* Langmuir–Hinshelwood step cyclo[C(CHCH2)CHCHCHCHCH](a) + O(a) → cyclo[C(CHCH)CHCHCHCHCH](a) + OH(a) over Mo(111): rev-vdW-DF2 C-H bond length in the transition state (breaking bond) 1.53 Å, H-O separation at the saddle point for the nascent bond 1.22 Å, ν‡ (magnitude of the imaginary frequency, fixed slab) 1419 1/cm, transition-state net Bader charge of the adsorbate -2.39 e, change in forward activation energy on including zero-point energy -0.17 eV
* surface decomposition of HCHO* to HCO* + H* on the Si termination of tetragonal-phase WSi2(112): rev-vdW-DF2 C-H bond length in the transition state (breaking bond) 1.68 Å, ν‡ (magnitude of the imaginary frequency, fixed slab) 716 1/cm, transition-state net Bader charge of the adsorbate -1.71 e, change in forward activation energy on including zero-point energy -0.17 eV
* bond scission of adsorbed CH3C(C)CH2 that gives CH3C(C)CH* and H* on rhodium (111): rev-vdW-DF2 C-H bond length in the transition state (breaking bond) 1.58 Å, ν‡ (magnitude of the imaginary frequency, fixed slab) 795 1/cm, transition-state net Bader charge of the adsorbate -0.37 e, change in forward activation energy on including zero-point energy -0.14 eV
* the reaction CH2CHC* → CHCHC* + H* on N-terminated ε-TaN(10-11): rev-vdW-DF2 C-H bond length in the transition state (breaking bond) 1.45 Å, ν‡ (magnitude of the imaginary frequency, fixed slab) 1313 1/cm, transition-state net Bader charge of the adsorbate -1.26 e, change in forward activation energy on including zero-point energy -0.14 eV
* bond scission of adsorbed CH2CCH that gives CHCCH* and H* on tungsten (110): rev-vdW-DF2 C-H bond length in the transition state (breaking bond) 1.42 Å, ν‡ (magnitude of the imaginary frequency, fixed slab) 932 1/cm, transition-state net Bader charge of the adsorbate -1.75 e, change in forward activation energy on including zero-point energy -0.18 eV
* Langmuir–Hinshelwood step cyclo[C(CHCH3)CHCHCHCH](a) + O(a) → cyclo[C(CHCH2)CHCHCHCH](a) + OH(a) over Ru(0001): rev-vdW-DF2 C-H bond length in the transition state (breaking bond) 1.43 Å, H-O separation at the saddle point for the nascent bond 1.30 Å, ν‡ (magnitude of the imaginary frequency, fixed slab) 1481 1/cm, transition-state net Bader charge of the adsorbate -1.17 e, change in forward activation energy on including zero-point energy -0.16 eV
* cyclo[CCCH2CH2CCCH2CH2]_ads → cyclo[CCCH2CH2CCCH2CH]_ads + H_ads at the iridium (211) surface: rev-vdW-DF2 C-H bond length in the transition state (breaking bond) 1.55 Å, ν‡ (magnitude of the imaginary frequency, fixed slab) 778 1/cm, transition-state net Bader charge of the adsorbate -0.57 e, change in forward activation energy on including zero-point energy -0.14 eV
* the reaction CH2OH* → CHOH* + H* on Si-terminated Mo5Si3(110): rev-vdW-DF2 (remark: the barrier may be too low, as DFT didn't follow the whole path) C-H bond length in the transition state (breaking bond) 1.96 Å, ν‡ (magnitude of the imaginary frequency, fixed slab) 517 1/cm, transition-state net Bader charge of the adsorbate -0.61 e, change in forward activation energy on including zero-point energy -0.16 eV
* CH3C(CH2)NC(CH3)NC(CH2)CH2 + O → CH3C(CH)NC(CH3)NC(CH2)CH2 + OH reaction with all species adsorbed on Cu(111): rev-vdW-DF2 C-H bond length in the transition state (breaking bond) 1.37 Å, H-O separation at the saddle point for the nascent bond 1.31 Å, ν‡ (magnitude of the imaginary frequency, fixed slab) 1370 1/cm, transition-state net Bader charge of the adsorbate -1.56 e, change in forward activation energy on including zero-point energy -0.13 eV
* CH2NH2_ads → CHNH2_ads + H_ads on aluminum-terminated Al3Ti(110): rev-vdW-DF2 C-H bond length in the transition state (breaking bond) 1.72 Å, ν‡ (magnitude of the imaginary frequency, fixed slab) 784 1/cm, transition-state net Bader charge of the adsorbate -1.71 e, change in forward activation energy on including zero-point energy -0.19 eV
* H abstraction from adsorbed cyclo[CH2CHCHCHCH2CHCHCH] giving adsorbed cyclo[CH2CHCHCHCHCHCHCH] and adsorbed H on Al-terminated θ-CuAl2(001): rev-vdW-DF2 C-H bond length in the transition state (breaking bond) 1.61 Å, ν‡ (magnitude of the imaginary frequency, fixed slab) 923 1/cm, transition-state net Bader charge of the adsorbate -1.72 e, change in forward activation energy on including zero-point energy -0.17 eV
* the reaction CH3CH2CH* → CH3CH2C* + H* on Si-terminated tetragonal MoSi2(112): rev-vdW-DF2 C-H bond length in the transition state (breaking bond) 1.66 Å, ν‡ (magnitude of the imaginary frequency, fixed slab) 844 1/cm, transition-state net Bader charge of the adsorbate -1.58 e, change in forward activation energy on including zero-point energy -0.15 eV